First-principles data

| Formula | Case | Method | Remark | Minimum bond length from adsorbed-species oxygen to surface aluminum [Å] | Minimum bond length from adsorbed-species carbon to surface aluminum [Å] | Maximum O–C bond distance in the adsorbate [Å] | max. C-C bond length (adsorbate) [Å] | Maximum C–F bond distance in the adsorbate [Å] |
|---|---|---|---|---|---|---|---|---|
| hfac adsorbed on Al-terminated θ-CuAl2(001) precovered with 8.2 F per nm² | 1.83 nm² cell, hfac: hexafluoroacetylacetonate | rev-vdW-DF2 | the surface itself rearranges; the layer rearranges into a lower form than its reference; an adsorbed state may be short-lived; may include a further rebuilding of the surface | 1.81 | 2.05 | 1.53 | 1.53 | 1.41 |